Computed values

HSE06 ΔSCF on r²SCAN+rVV10 geometries predicts that a surface In atom (bonded to 3 P, and to As of the adsorbate; 0.5 Å below the adsorbate-free surface's top heavy atom) beside intact adsorbed AsH3 on bare InP(110) (coverage 0.68 per nm²) (remark: its lab check passed, but had no case like this) has a core-level In 3d5/2 binding-energy shift (relative to the substrate's own line) of 0.15 eV.